First-principles data

Q: What does binary-encounter-Bethe (BEB) theory on Hartree-Fock orbitals with an ωB97M-V threshold give for gaseous GeCl2(OiPr) (name: dichloro(isopropoxo)germanium) (remark: not checked against measurements)?
A: The maximum total ionisation cross section by electron impact is 17.7 Å² and the E(σ_max) for electron-impact ionization is 76 eV.

Task: estimate the binary-encounter-Bethe (BEB) theory on Hartree-Fock orbitals with an ωB97M-V threshold result for gaseous WCp2H (name: bis(cyclopentadienyl)hydridotungsten) (remark: not checked against measurements; Hartree-Fock's electronic state may differ from DFT's).
Answer: maximum total ionisation cross section by electron impact 28.1 Å² and E(σ_max) for electron-impact ionization 70 eV